DFT results

Q: What does RPBE//r2SCAN+rVV10 give for the etch step (*Si)(*SiH)2SiH + H2O(g) → (*SiH)2SiH(OH) + *SiH (H2O breaking the Si-Si back bond) on H-terminated Si(110) (one H per surface Si atom) (1.25 nm² slab model) (remark: not checked against measurements)?
A: The reactant adsorption energy (negative if bound) is 0.05 eV and the E(product) − E(separated reactants) is 0.17 eV.

Task: estimate the rev-vdW-DF2 result for Al(hfac)Cl2 adsorbed on Al-terminated θ-CuAl2(001) (hfac: hexafluoroacetylacetonate) (remark: this method missed its lab check).
Answer: E_ads (negative if bound) -2.61 eV and formation energy (against Al(s), HCl(g), H2O(g), CH4(g), HF(g) and H2(g)) 3.18 eV

Q: What does RPBE ΔSCF on r2SCAN+rVV10 geometries give for a surface Ni atom (bonded to 6 Si, and to N of the adsorbate; 1.7 Å below the adsorbate-free surface's top heavy atom) beside adsorbed atomic N on clean NiSi(010) slab (Miller indices referred to the Pnma cell with b shortest) (at a coverage of 0.89/nm²) (remark: its lab check passed, but had no case like this; the thin slab distorts; the surface is metastable, as it has a lower form)?
A: The binding energy offset of the nickel 2p3/2 photoemission peak from the substrate's own peak is -0.40 eV.

Q: What does transition-state theory on rev-vdW-DF2//r2SCAN+rVV10 give for the reaction Hf(NEtMe)4 → Hf(NEtMe)3* + NEtMe* (Hf(NEtMe)4 = tetrakis(ethylmethylamido)hafnium) at a full inhibitor layer of bis(dimethylamino)dimethylsilane (bound by SiMe2(NMe2)2 → SiC6H17N2* + ½ H2; 1.9 per nm²), less one molecule per cell, on bare Ru(0001) (1.57 nm² cell, gas at 10 Pa) (remark: not checked against measurements; an unconfirmed saddle; with estimated vibrations)?
A: The log10 of the surface reaction rate constant relative to the adsorbed state, k in s⁻¹, T = 250 °C is -3.1.

Task: estimate the PBE0-D3(BJ)/SMD//B3LYP-D4 with no outer waters result for the aqueous conversion of [Ce(C3H3O4)(H2O)7]²⁺ (capped square antiprismatic, doublet, ligand bound by 2 carboxyl O, protonated at carboxyl O) to [Ce(C3H3O4)(H2O)8]²⁺ (tricapped trigonal prismatic, doublet, ligand bound by 1 carboxyl O, protonated at carboxyl O) (balanced by liquid water; ligand, in any protonation state: malonate) (remark: not checked against measurements).
Answer: standard ΔG at 25 °C 3.9 kJ mol⁻¹

Task: estimate the LAK on r2SCAN geometries result for an O atom (bonded to 2 In and 2 Zn; 2.88 Å from the defect) at an O vacancy (charge 0; the missing O was bonded to 1 In and 3 Zn; nearest metals Zn at 1.6 Å, Zn at 1.8 Å, In at 1.9 Å, Zn at 3.1 Å and Zn at 3.2 Å) in In-Zn-O in the amorphous phase (In:Zn at. ratio 1:3) (remark: such values missed their lab check; a learned potential made the glass; it may ionize in a larger cell).
Answer: nuclear quadrupole coupling constant C_Q of ¹⁷O -1.88 MHz

Task: estimate the HSE06 on r2SCAN geometries result for an O atom (bonded to 2 In and 1 Ga; 3.92 Å from the defect) at an O vacancy (charge +2; the missing O was bonded to 1 In and 3 Zn; nearest metals Zn at 2.2 Å, In at 2.4 Å, Zn at 2.8 Å, Ga at 3.0 Å and Zn at 3.0 Å) in amorphous In-Ga-Zn oxide (In:Ga:Zn = 1:3:6) (remark: such values missed their lab check; a learned potential made the glass).
Answer: nuclear quadrupole coupling constant C_Q of ¹⁷O 4.62 MHz

Task: estimate the optB88-vdW//rev-vdW-DF2 result for the (10-12) surface of WAl5 in P6322 (outer planes as cut: Al2/Al2/Al2/AlW at depths of 0.0/0.5/1.0/1.5 Å) (remark: not checked against measurements).
Answer: surface formation energy (at mid-range chemical potentials) 1.51 J/m2